Computed values

Within r2SCAN+rVV10, NiVF6 (R-3) is found to have a m*_DOS,e of 17.62 m₀, a valence-band DOS effective mass of 15.02 m₀, a minimum energy separation to the next conduction band for states near the CBM of 0.01 eV, an electron effective mass in the lightest direction of 19.58 m₀, a maximum directional electron effective mass of 21.73 m₀ and a magnitude of the exchange splitting of the conduction band edge of 0.00 eV.
Within r2SCAN+rVV10, zinc-blende BeS (F-43m) is found to have a m*_DOS,e of 0.84 m₀, a valence-band DOS effective mass of 2.27 m₀, a minimum energy separation to the next conduction band for states near the CBM of 1.77 eV, an electron effective mass in the lightest direction of 0.37 m₀, a maximum directional electron effective mass of 0.37 m₀ and a magnitude of the exchange splitting of the conduction band edge of 0.00 eV.
LiTaF6 (R-3) was studied in r2SCAN+rVV10, where its m*_DOS,e equals 27.18 m₀, its valence-band DOS effective mass equals 30.82 m₀, its minimum energy separation to the next conduction band for states near the CBM equals 0.00 eV, its electron effective mass in the lightest direction equals 13.77 m₀, its maximum directional electron effective mass equals 37.37 m₀ and its magnitude of the exchange splitting of the conduction band edge equals 0.00 eV.
Within r2SCAN+rVV10, Ba3Sn2O7 (I4/mmm) is found to have a m*_DOS,e of 0.39 m₀, a valence-band DOS effective mass of 9.17 m₀, a minimum energy separation to the next conduction band for states near the CBM of 1.65 eV, an electron effective mass in the lightest direction of 0.33 m₀, a maximum directional electron effective mass of 0.61 m₀ and a magnitude of the exchange splitting of the conduction band edge of 0.00 eV.